Calculated properties

| compound | space group | system | method | remark | result |
|---|---|---|---|---|---|
| SiH3SiHSiH3 adsorbed on Si-terminated Mo3Si(110) precovered with 14.8 F per nm² | - | 1.35 nm² cell | rev-vdW-DF2 | this method missed its lab check on clean surfaces; the surface itself rearranges; the layer rearranges into a lower form than its reference; may include a further rebuilding of the surface | E_f (vs. SiH4(g), H2(g)) 0.11 eV |
| aqueous reaction HF + H7FO12Si8 (SMILES F[Si]12O[SiH]3O[SiH]4O[SiH]5O[SiH](O3)O[SiH](O[SiH](O5)O[SiH](O4)O1)O2) → H8F2O12Si8 (SMILES O[SiH]1O[SiH]2O[SiH]3O[SiH](O1)O[SiH]1O[SiH](O3)O[SiH](O2)O[Si](F)(F)O1) | - | undissociated molecules at 1 mol/L in pure water, no explicit solvent | LC-ωPBE-D3(BJ)/SMD//B3LYP-D4 | checked against only a few measurements; the continuum hydrates HF too weakly | reaction Gibbs energy ΔrG at 25 °C 4.7 kJ/mol |
| short-circuited Mo(110)/wurtzite Al0.67Sc0.33N(0001)/Mo(110) capacitor | - | 8 cation planes thick, ordered alloy with zigzag chains of the rarer cation, bcc Mo strained to fit the film, abrupt single-domain model, with Ru in place of the metal of the electrode's first plane at its top interface, polarized toward the top interface, planes counted from the interface that the polarization points away from | r2SCAN+rVV10 | not checked against measurements; an electrode reconstructed | local cation–anion polar displacement normal to the interface at cation plane 7 0.51 Å; local cation–anion polar displacement normal to the interface at cation plane 8 0.54 Å |
| WC | P-6m2 | interstitial V | RPBE on r2SCAN geometries | not checked against measurements | heat of solution of V from bulk vanadium 8.22 eV |
| hexagonal lanthanum oxide | - | Hf_La-Y_La associate, charge 0, spin 1/2, about C1 symmetry, nucleus: La with 7 O at 2.37 to 3.11 Å, 3.62 Å from the atom with the most spin | HSE | the isotropic part lacks core polarization | smallest-magnitude principal value of the HFC tensor A(¹³⁹La) 43.9 MHz; principal ¹³⁹La hyperfine coupling of second-largest magnitude 44.6 MHz; largest-magnitude principal value of the ¹³⁹La hyperfine tensor 67.2 MHz |
| titanium trialuminide | I4/mmm | K in solid solution, rich limits set by the pure elements or spontaneous vacancies, ignoring other compounds | RPBE on r2SCAN geometries | the same calculation in r2SCAN missed its lab check | Q (V_Al mechanism, equilibrium, Ti-rich, from the most stable site) 2.51 eV; equilibrium activation energy for diffusion by the Al vacancy mechanism, relative to its most stable site (Al-rich limit) 4.27 eV |
| nonpolar orthorhombic Pbcn Hf0.5Zr0.5O2 co-doped with 3.12% Y on the cation sublattice and 1.56% H on the anion sublattice | - | stress-free, one quasi-random Zr16Hf15YO63H cell | HSE06 on r2SCAN+rVV10 geometries | not checked against measurements | highest occupied electronic level measured from that of the polar Pca2_1 structure, with energies lined up at the anions -0.29 eV; CBM position referenced to the CBM of the polar Pca21 phase, using anion alignment 0.12 eV |
| reaction ZnCl2 + (CH3)2NNH2 → Zn(CH3N(CH3)NH)Cl + HCl in the gas phase | - | - | collision-limit rate theory on CCSD(T)//ωB97X-D3(BJ) | the same calculation in ωB97M-V missed its lab check on rates; no saddle was found, and the real rate may be far lower | log10 of an upper limit on the rate constant (cm³ molecule⁻¹ s⁻¹) at 100 °C in the high-pressure limit -23.3; log10 of an upper limit on the rate constant (cm³ molecule⁻¹ s⁻¹) at 200 °C in the high-pressure limit -20.3; log10 of an upper limit on the rate constant (cm³ molecule⁻¹ s⁻¹) at 300 °C in the high-pressure limit -18.4; log10 of an upper limit on the rate constant (cm³ molecule⁻¹ s⁻¹) at 400 °C in the high-pressure limit -17.1 |
| Ni substituting for Al at the (211) twin boundary in θ-CuAl2 | - | substituting for Al 1.5 Å from the boundary plane, one solute atom per 0.74 nm² | r²SCAN | not checked against measurements | ΔE_seg from a substitutional site in bulk CuAl2 (negative = attractive) -0.55 eV |
| non-crystalline Ga-Zn oxide of metal composition Ga:Zn = 5:1 | - | O atom (neighbours Ga at 1.85 Å (which has 4 O), Ga at 2.02 Å (4 O), Ga at 2.06 Å (5 O), Ga at 2.13 Å (6 O)), defect-free, quenched sample 8, 1 eV broadening, energy scale calibrated to ZnO's measured peak | r2SCAN with half a core hole | not checked against measurements; a learned potential made the glass | O K-edge σ_abs at peak 1 of 3 1.20 Mb; O K-edge XAS peak cross-section (peak 2 of 3) 1.37 Mb; O K-edge absorption cross section at the 3rd of 3 peaks 0.80 Mb |
| the aqueous cleavage of the Si-O bond of Si-OH at a bridgehead of the cage Si(OSiH2O)3SiH (a cluster model of SiO2) by water | - | 3 further explicit waters, in pure water, associative path | PBE0-D3(BJ)/SMD//B3LYP-D4 | this method missed its lab check; in ωB97M-V/SMD it lies below a neighboring minimum, so is no barrier from that side | ΔG_TS1 relative to the sum of the isolated reactants (Si–O bond making, T = 25 °C) 52.1 kJ/mol; ΔG(separated reactants → TS2) at 25 °C with 2 H transfers in TS2 78.0 kJ/mol; Gibbs free energy change at 25 °C from the separated reactants to the third transition state (2 H transfers) 78.1 kJ/mol |
| zirconium silicate | I41/amd | F_O-Va_O associate, charge -2, spin 1/2, about Cs symmetry, nucleus: Zr with 7 O at 2.23 to 2.79 Å and 1 Si at 2.52 Å, with the most spin | HSE | not checked against measurements | quadrupole interaction constant eQV_zz/h for zirconium-91 14.4 MHz; quadrupole asymmetry parameter 0.61 |
| Si28B6P4O75 model of BPSG with three B and two P for every 14 Si | - | reaction P-O + HCl → P-Cl + H-O of one molecule with one P-O bond, at one 1.56 Å bond picked as typical, with the attacked P bonded to 4 O, and the leaving O to 1 P and 1 Si at an angle of 147° to the bond | r2SCAN on r2SCAN+rVV10 geometries | not checked against measurements; the glass is a bond-switching model | energy of the pre-reaction complex relative to the gas-phase molecule and the bare glass 0.30 eV |
| slab model of the tetragonal ZrO2 (112) surface (P42/nmc, free-standing, 8 cation layers) | - | indexed on a 3.6 × 3.6 × 5.2 Å cell, with 1 × (O added as a peroxide) on each face per 37 Å² cell | r2SCAN+rVV10 | not checked against measurements; the bare film is only metastable | energy of the peroxide-bearing film minus that of the bare film and the O2 consumed, per added O -0.498 eV; ΔIP vs. bare film (bulk VBM reference, mean of both surfaces) 0.37 eV |
| bare monoclinic WO3(001) | - | etch step *OH + *OH → *O + H2O(g) (H2O forming from OH and a neighbouring OH; once the site has reacted with 2 HF), 1.08 nm² cell | RPBE//r2SCAN+rVV10 | not checked against measurements; other bonds change too; the initial surface may have a lower form | energy change of the step to separated products, at the best site found -0.28 eV |
| Ga2O3 in the amorphous state | - | O atom (bonded to 3 Ga; 3.33 Å from the defect) (the lower in coupling of 2 such) at an O vacancy (charge +2; the missing O was bonded to 3 Ga; nearest metals Ga at 1.7 Å, Ga at 2.0 Å, Ga at 2.8 Å, Ga at 3.3 Å and Ga at 3.3 Å) | LAK on r2SCAN geometries | such values missed their lab check; a learned potential made the glass; includes a lasting rearrangement of the glass | electric quadrupole coupling constant C_Q of the O-17 nucleus 6.28 MHz |
| hydroxylated (001) surface of anatase TiO2 with 4.7 terminal OH groups per nm² | - | surface Ti atom (bonded to 5 O, and to O of the adsorbate; 1.6 Å below the adsorbate-free surface's top heavy atom) beside intact adsorbed BuOH, coverage 0.78 per nm² | r2SCAN on r2SCAN+rVV10 geometries | the real surface's full reconstruction is left out | Bader effective charge of titanium in the ground state 2.34 e; Bader charge on Ti in the core-hole state, including the charge of the hole 2.14 e |
| (Ge, Ce) co-doped monoclinic ZrO2 (P21/c) with 3.12% Ge and 3.12% Ce on the cation sites | - | stress-free, one quasi-random Zr30GeCeO64 cell | r2SCAN+rVV10 | - | mass per unit volume 5.841 g/cm³; effective polar optical phonon frequency 343 cm⁻¹ |
| H-terminated Ge(100)-(2×1) (one H per dimer atom) | - | etch step (*Ge)2(*GeH)Ge(OCH3) + HF(g) → (*Ge)2GeF(OCH3) + *GeH2 (HF breaking the Ge-Ge dimer bond), 1.28 nm² cell | r2SCAN+rVV10 | this method missed its lab check on barriers | barrier height ΔE‡ above the adsorbed pre-reaction complex 1.53 eV; barrier height relative to the separated reactants 0.92 eV; activation energy of the reverse reaction 1.51 eV |
| beryllium- and tungsten-doped TiO2 anatase (1 Be and 1 W in place of titanium in 16 formula units) | - | lowest arrangement found, stress-free, space group P1 | r2SCAN+rVV10 | not checked against measurements | average Ti bond length 1.943 Å; effective CN of Ti atoms 5.9; average W bond length 1.877 Å; effective CN of W atoms 5.3; average Be bond length 1.567 Å; effective CN of Be atoms 3 |
| ligand-exchange intermediate for NbI5(g) + BCl3(g) → NbClI4(g) + BCl2I(g) | - | singlet, with both the old and the new bonds | r2SCAN-D4//ωB97X-D3(BJ) | not checked against measurements | H − H(separated reactants) at 298 K 17.5 kJ/mol |
| RhAl | Pm-3m | Cr on Rh's site | RPBE on r2SCAN geometries | not checked against measurements | defect formation energy of dissolved Cr, chemical potentials fixed by bulk Cr and bulk Rh 2.16 eV |
| non-crystalline In-Zn oxide of metal composition In:Zn = 2:1 | - | O atom (bonded to 3 In; 3.95 Å from the defect) at an O vacancy holding one H (charge -1; as H on metal; the missing O was bonded to 2 In and 1 Zn; nearest metals In at 1.4 Å, In at 2.0 Å, Zn at 3.1 Å, Zn at 3.2 Å and In at 3.7 Å) | LAK on r2SCAN geometries | such values missed their lab check; a learned potential made the glass; metals trap two of the electrons, and in HSE06 such forms are almost never as stable as charge +1; includes a lasting rearrangement of the glass | electric quadrupole coupling constant C_Q of the O-17 nucleus 2.93 MHz |
| SiO2/Si(001) stack (structure 2) | - | Si atom (bonded to 3 O at 1.61 to 1.65 Å and 1 Si at 2.49 Å; 1.2 Å from the defect's centre; 5.6 Å into the amorphous SiO2 from the other interface) at an O vacancy (charge 0; 5.2 Å into the amorphous SiO2 from the interface) in a stack | PBEsol ΔSCF on HSE06 geometries | atoms' shifts narrowly missed their lab check; one small model of the interface; the frozen core made Si's shifts 12% too large in test molecules; includes this model's interface dipole | ΔBE(Si 2p) vs. the interior mean of defect-free Si 3.38 eV; initial-state Si 2p CLS vs. the mean line of the defect-free Si interior 1.50 eV; core-hole relaxation contribution to the Si 2p photoelectron binding-energy shift, with zero at the mean line inside the defect-free silicon 1.88 eV |
| H adsorbate on a ferromagnetic Ni(111) slab | - | the most weakly bound atom of an adsorbed layer of 10.5 H atoms/nm² (5 per cell), with the others left on the surface, most stable site | rev-vdW-DF2 | - | lowest of the three H normal-mode frequencies in a rigid host 917 cm⁻¹; H vib. freq. (fixed host, 2nd highest of 3 modes) 929 cm⁻¹; H local vibrational mode (LVM) frequency, highest of three, host frozen 1162 cm⁻¹ |
| In2O3 in the amorphous state | - | O atom (bonded to 3 In; 3.17 Å from the defect) at interstitial H (charge +1; as a hydroxyl; nearest metals In at 2.6 Å, In at 2.7 Å, In at 3.1 Å, In at 3.3 Å and In at 3.4 Å) | r²SCAN | such values missed their lab check; a learned potential made the glass; includes a lasting rearrangement of the glass; the sign means little, as η is near 1 | electric quadrupole coupling constant C_Q of the O-17 nucleus 3.82 MHz; η (EFG) 0.96 |
| F-terminated Si(100)-(2×1) (one F per dimer atom) | - | etch step (*Ge)(*Si)(*SiF)SiF + F(g) → (*Ge)(*SiF)SiF2 + *Si• (F• breaking the Si-Si back bond; Ge in place of one of the site's Si neighbours), 1.18 nm² cell | HSE06-D3(BJ)//r2SCAN+rVV10 | its k-points omit Γ, so the gap may be too wide | calculated electronic gap of the starting thin slab model, counting surface states 1.88 eV; slab HOMO energy vs. vacuum before the reaction step -7.10 eV; pre-reaction lowest unoccupied energy level of the slab with respect to vacuum -5.21 eV; calculated thin-slab E_gap incl. surface states after reaction and desorption of any volatile product 1.03 eV; slab HOMO energy vs. vacuum after reaction, with any gas-phase product removed -6.72 eV; lowest unoccupied energy level of the slab relative to vacuum after the reaction step and removal of any gaseous product -5.69 eV |
| decomposition of surface-bound CH3C(CH2)(CH3)NH2 to surface-bound CH3C(CH)(CH3)NH2 and hydrogen adatom on W(110) | - | - | RPBE//rev-vdW-DF2 | - | Ea from the adsorbed reactant 0.61 eV |
| 2H-MoS2 (P63/mmc) substitutionally doped with tantalum to 5.8×10²⁰ cm⁻³ (3.12% of the molybdenum sites) | - | bulk layered crystal, periodic array of neutral dopants, at the undoped r2SCAN+rVV10 lattice, no spin-orbit coupling | r2SCAN on r2SCAN+rVV10 geometries | the same calculation in HSE06 missed its lab check | calculated energy gap change due to doping, between the band edges of host character -0.033 eV |
| the reaction SiCl3F* → SiCl2F* + Cl* on Co/Si-terminated CoSi2(110) | - | - | rev-vdW-DF2 | not checked against measurements | reaction energy with each species adsorbed separately -0.91 eV |
| the gas-phase protolysis Ru(acac)3 + HI → Ru(acac)2I + Hacac | - | Hacac: acetylacetone (enol), acac: acetylacetonate | ωB97X-D3(BJ) | - | ΔS‡(298 K, 1 bar) relative to separated reactants on the doublet surface -162.1 J/(mol K); change in zero-point energy on going from the free reactants to the doublet transition state 15.9 kJ/mol |
| non-crystalline In-Zn oxide of metal composition In:Zn = 1:2 | - | O atom (bonded to 2 In and 1 Zn at 1.88 to 2.05 Å), defect-free, quenched sample 4 | r2SCAN with semicore states | such values missed their lab check; a learned potential made the glass | electric quadrupole coupling constant C_Q of the O-17 nucleus 4.34 MHz |